Simulation summary

rSCAN run on GaIn2Al3Te3Se3, 2D sheet (remark: doubtful) finished: electron affinity = 3.52 eV
PET-OMat-S (machine-learned potential) run on rhombohedral PbMgSSe (R3m, rhombohedral) finished: elastic constant C44 = 35.25 GPa, Poisson's ratio (Hill average) = 0.276, longitudinal speed of sound in a polycrystal = 3.984 km/s, transverse speed of sound in a polycrystal = 2.218 km/s, elastic Debye temperature = 255.5 K